Computed values

Compound & Case & Theory & Computed lowest direct bandgap [eV] \\
\hline
perovskite CaPbO3(001) surface & 11.3 Å film & HSE & 1.685 \\